Task: estimate the rev-vdW-DF2 result for an ordered monolayer of the phosphonic acid C10H6F17O3P (R-PO(OH)2 → RPO3H* + ½ H2, R = 1H,1H,2H,2H-perfluorodecyl) on clean RuAl(110) (2.28 molecules/nm², 2 per cell) (remark: this kind of calculation missed its lab check; r2SCAN+rVV10's magnetism here may be an artefact; such tilts were far too large).
Answer: mean tilt of the tails from the surface normal 55 degrees

Task: estimate the rev-vdW-DF2 result for an ordered monolayer of the carboxylic acid C9H18O2 (R-COOH → RCOO* + ½ H2, R = octyl) on clean Ti(0001) (5.39 molecules/nm², 2 per cell) (remark: this kind of calculation missed its lab check; r2SCAN+rVV10's magnetism here may be an artefact; such tilts were far too large; a carboxylate has bent over, and binds through its carbon too; without spin, though the layer may be magnetic).
Answer: mean tilt of the tails from the surface normal 29 degrees